DFT (LDA) run on wurtzite-type GaN with magnesium substituted on 4.17% and hafnium on 4.17% of the cation sites, zero stress, one Ga44Mg2Hf2N48 SQS supercell, coherent switching path through the planar layered-hexagonal structure (remark: not checked against measurements) finished: ferroelectric switching barrier = 411.3 meV per formula unit, energy of the polarization-reversed state with respect to the starting state, for a fixed dopant arrangement = 1.0 meV per formula unit, switched charge density along c divided by two (P_s) = 133.5 μC/cm2
LAK run on LaPd3S4 [Pm-3n], r2SCAN-optimized geometry finished: average Fermi velocity = 3.47 ×10⁵ m/s
harmonic transition-state theory on rev-vdW-DF2 run on reaction TaCpN(CO)* → TaCpN* + CO* on N-terminated ε-TaN(10-11) (remark: this method missed its lab check on barriers) finished: decadic logarithm of the forward rate coefficient in s⁻¹ at 200 °C = 6.9, decadic logarithm of the forward rate coefficient in s⁻¹ at 300 °C = 7.9, decadic logarithm of the forward rate coefficient in s⁻¹ at 400 °C = 8.7, lg(k_rev/s⁻¹) at 300 °C, site-normalised, unit coverages = 7.8
rev-vdW-DF2//r²SCAN+rVV10 run on α-quartz SiO2(0001) with 9.7 F per nm², etch step (*O)2SiF2 + FNO(g) → (*O)SiF3 + *ONO (FNO breaking the Si-O back bond), 1.44 nm² cell (remark: r2SCAN+rVV10 missed its lab check on barriers; a lower path may exist) finished: energy barrier from the adsorbed reactants to the transition state = 0.69 eV, TS energy relative to isolated reactants = 0.53 eV, backward barrier = 0.24 eV, overall forward barrier (maximum energy rise between any two states in reaction order) = 0.70 eV
ωB97M-V//ωB97X-D3(BJ) run on gaseous TaOI, name: iodooxotantalum (remark: not checked against measurements; probably a little low, as the bonds to iodine come out too short) finished: vertical electron detachment energy of the anion = 2.05 eV
TASK on r²SCAN geometries run on R3m-phase InGaZnO4 doped on the Zn site at Ge/(Ge + Zn) = 11.1 at.% (1.4×10²¹ Ge atoms/cm³), layered Ga/Zn ordering, periodically repeated neutral impurities, r2SCAN lattice of the pure host crystal, spin-orbit coupling not included (remark: not checked against measurements) finished: doped-to-undoped band velocity ratio at the Fermi surface, corrected for supercell band folding = 1.06, Fermi-surface spectral weight of the unfolded band = 92 %, relative Ge weight in the band's Fermi-surface states = 3.7 %, projection of the pristine host band onto the atom the dopant replaces, at the Fermi surface = 1.1 %
HSE06 on r²SCAN geometries run on amorphous In-Ga-Zn oxide (In:Ga:Zn = 2:1:1), O atom (bonded to 1 In, 2 Ga and 1 Zn; 3.59 Å from the defect) at interstitial H (charge -1; as H on metal; nearest metals Zn at 1.6 Å, Zn at 1.7 Å, In at 2.6 Å, Ga at 2.9 Å and Zn at 3.2 Å) (remark: such values missed their lab check; a learned potential made the glass; usually not the lowest form at this charge; includes a lasting rearrangement of the glass) finished: C_Q(¹⁷O) = -3.25 MHz
transition-state theory on optB88-vdW//r²SCAN+rVV10 run on a-Al2O3 with an OH site density of 7.2 sites/nm², MoCl5 adsorbed on a full inhibitor layer of butylphosphonic acid (bound by BuPO3H2 + OH* → PC4H10O3* + H2O; 5.4 per nm²), less one molecule per cell,, supercell area of 1.11 nm² (remark: not checked against measurements; one patch of a glass that a learned potential made; the reference layer relaxed to a lower form; the slab has a lower form; with estimated vibrations) finished: Arrhenius activation energy of molecular desorption at 400 °C = 1.41 eV, decadic logarithm of the molecular desorption rate constant in s⁻¹ at 250 °C = 5.8, decadic logarithm of the molecular desorption rate constant in s⁻¹ at 400 °C = 8.9, decadic logarithm of the molecular desorption rate constant in s⁻¹ at 550 °C = 10.8